{"formula": "cotunnite-type PbBr2", "sg": "No. 62", "xc": "r²SCAN+rVV10", "hole eff. mass (b direction) [m_0]": 1.3, "effective mass of holes in the a direction [m_0]": 1.9, "c-axis hole mass mh,c [m_0]": 3.1}
{"formula": "Sc3C2Br", "sg": "No. 194", "xc": "r²SCAN", "hole effective mass in the ab plane [m_0]": 1.1, "c-axis hole mass mh,c [m_0]": 1.8}